Computed values

- N2H4* → 2 NH2* on Br-precovered Mo(321) (6.3 Br/nm²), 1.11 nm² cell: harmonic transition-state theory on optB88-vdW//rev-vdW-DF2 (remark: the same calculation in rev-vdW-DF2 missed its lab check on clean surfaces' barriers; any barrier to entering the layer is left out) log10 of the reaction probability per collision from the gas (300 °C, if the layer doesn't block it) 0.0
- the reaction Ru(Me-amd)2(CO)2* → Ru(Me-amd)2(CO)* + CO* on Ru(10-15) precovered with 1.8 Me-amd per nm², 1.69 nm² cell, Me-amd: N,N'-dimethylacetamidinate: harmonic transition-state theory on r2SCAN+rVV10//rev-vdW-DF2 (remark: the same calculation in rev-vdW-DF2 missed its lab check on clean surfaces' barriers; any barrier to entering the layer is left out; may be too fast, as any rise to the separated fragments isn't counted) log10 of the reaction probability per collision from the gas (300 °C, if the layer doesn't block it) 0.0
- H loss from adsorbed NH3 to give NH2* and H* on Ir(111) after preadsorption of 1.9 C5H5 per nm², 1.61 nm² cell: harmonic transition-state theory on optB88-vdW//rev-vdW-DF2 (remark: the same calculation in rev-vdW-DF2 missed its lab check on clean surfaces' barriers; the layer has a lower arrangement that the search missed; any barrier to entering the layer is left out) log10 of the reaction probability per collision from the gas (300 °C, if the layer doesn't block it) -3.9